Calculated properties

We ran rev-vdW-DF2 on CH3N(CH2)CH2 adsorbate on NiAl(100), Al-terminated and found that its shortest bond from adsorbate C to surface Al is 2.05 Å, its shortest bond from adsorbate N to surface Al is 2.03 Å and its longest C-N bond length within the adsorbate is 1.52 Å.